DFT-r2SCAN gives Sc3CuAu2In3 (P-62m) a cell volume per atom of 19.6 A^3/atom.
DFT-r2SCAN gives MnNi12Sb3 (P4/mmm) a Sb 5p orbital occupancy per atom of 3.6 and an antimony 5p band centre (filled states only, Fermi level at zero) of -5.51 eV.
DFT-r2SCAN gives La2Pd5Zn4 (Fmmm) an elastic stiffness C11 of 174 GPa, an elastic stiffness C12 of 69.4 GPa, an elastic stiffness C13 of 87.2 GPa, an elastic stiffness C22 of 143 GPa, an elastic stiffness C23 of 71.3 GPa and an elastic stiffness C33 of 172 GPa.
DFT-r2SCAN gives Y3Pd4Ge4 (Immm) an interband imaginary permittivity ε″ at 3 eV of 8.5 and an interband imaginary permittivity ε″ at 5 eV of 7.8.
DFT-r2SCAN predicts that AlTi3N4 (Pm-3m) has a ⟨q_Bader⟩(Al) of 2.52 e, a ⟨q_Bader⟩(Ti) of 1.85 e and a ⟨q_Bader⟩(N) of -2.02 e.
r2SCAN+rVV10 gives TlAgIrBr6 (P312) a saturation magnetization of 0.038 T and a spin polarization P at the Fermi energy of -47 %.
DFT-r2SCAN gives PrPtAl (Pnma) an elastic shear modulus of 28.2 GPa, an elastic modulus of 77.7 GPa, a lateral contraction ratio ν of 0.38, a mass density of 9.44 g/cm³, a bulk modulus of 106 GPa and a universal anisotropy index (5G_V/GR + KV/KR − 6) of 1.1.
DFT-r2SCAN gives La2MgPd3As4 (P-4m2) a cell volume per atom of 20.3 A^3/atom.